Simulation summary

Ti<sub>2</sub>VSe<sub>6</sub> in C2/m, no. 12
functional: HSE06+D3(BJ)
magnetization M: 0.18 μ_B/atom

Ta<sub>3</sub>NbS<sub>8</sub> in Imm2, no. 44
functional: r2SCAN+D3(BJ)
average bond length from Nb to its 6 closest atoms: 2.472 Å

Nb<sub>4</sub>WGe<sub>3</sub> in I4/mcm, no. 140, (101) surface, d<sub>slab</sub> = 11.4 Å
functional: DFT (r2SCAN)
surface energy: 1.98 J/m2

AgS2 in Pa-3, (001) surface, 6.1 Å film
functional: BEEF-vdW
electronic density of states near the Fermi level (within about 0.2 eV): 0.813 states/eV per atom

SrLa<sub>2</sub> in P-3m1, no. 164
functional: hybrid DFT (HSE06)
calculated band gap E<sub>g</sub>: 0.00 eV

TiIrCuAl in F-43m, no. 216, neutral copper-on-aluminum antisite, 32 atoms per supercell, pure elements as reference
functional: PET-OMAD-S (machine-learned potential)
defect formation enthalpy ΔH<sub>f</sub>: 1.43 eV

CoCr<sub>2</sub>O<sub>4</sub> in I4<sub>1</sub>/amd, no. 141
functional: DFT (r2SCAN)
largest atomic spin magnetic moment: 2.846 Bohr magnetons

CsRbAu<sub>2</sub>S<sub>4</sub> in P4/m, no. 83
functional: DFT (LDA)
electron effective mass m*: 0.53 mₑ

hexagonal BaFeO<sub>3</sub>
functional: r2SCAN+rVV10
remark: doubtful: it includes the strain energy of another functional's geometry
formation enthalpy: -2.32 eV/atom

Ni5InTe in P4/mmm, neutral Ni vacancy (12-fold site), 28-atom cell
functional: TM
electronic density of states near the Fermi level (within about 0.4 eV): 0.607 states/eV per atom

MgV<sub>2</sub>P<sub>2</sub>O<sub>10</sub> in C2/m, no. 12, neutral native phosphorus interstitial, 30-atom host supercell
functional: hybrid DFT (HSE06)
remark: doubtful
calculated largest eigenvalue gap in the neighborhood of the Fermi level: 1.702 eV

Pt<sub>11</sub>Al<sub>5</sub> in P2/m, no. 10, iridium incorporated on the platinum sublattice (site 1 of 7), 1/22 substitution
functional: DFT (PBEsol)
substitution energy E<sub>sub</sub>: 0.70 eV

Bi<sub>2</sub>Ge<sub>2</sub>O<sub>7</sub> in C2/m, no. 12, hydrogen incorporated on the oxygen sublattice (site 2 of 3), 1/21 substitution
functional: MS1
calculated largest eigenvalue gap in the neighborhood of the Fermi level: 1.990 eV
calculated gap between the highest occupied and lowest unoccupied levels: 0.000 eV

Ti<sub>2</sub>V<sub>5</sub>W<sub>5</sub> in P3m1, no. 156, neutral vacancy on the titanium sublattice (14-fold site), 36-atom host supercell
functional: PBEsol+DMFT
long-time d-shell moment in the paramagnet (maximum over sites): 0.460 Bohr magnetons
max. instantaneous d moment: 1.923 Bohr magnetons

Na<sub>2</sub>ZnSnSSe<sub>3</sub> in Cm, no. 8
functional: DFT (PBEsol)
calculated band gap E<sub>g</sub>: 0.24 eV

La<sub>3</sub>RhIn<sub>3</sub>Si<sub>2</sub> in P31m, no. 157, neutral indium-on-lanthanum antisite, 27-atom host supercell
functional: vdW-DF3-opt1
remark: doubtful: the average over energy may be far from the value at the Fermi level itself, and can even change the other way
electronic density of states near the Fermi level (within about 0.4 eV): 0.476 states/eV per atom